Simulation summary

r2SCAN predicts that O-site N near the a-SiO<sub>2</sub>/a-InGaZnO<sub>4</sub> interface (z = 3.0 Å into amorphous InGaZnO<sub>4</sub>, with z = 0 at interface 1) (remark: one site in one model; one charge is only metastable; the glass itself may hold the carrier; includes a wider rearrangement of the stack; an unsure charge correction; the same calculation in HSE06 missed its lab check) has a defect level (+5/+4) above E<sub>V</sub> of a-InGaZnO<sub>4</sub> of 2.35 eV.